- ZrSiTe (zirconium silicon telluride) (P4/nmm, no. 129), (100)-plane biaxial strain: +0.5%: DFT (LDA) lowest optical phonon at the zone centre (negative if imaginary) 86.79 cm⁻¹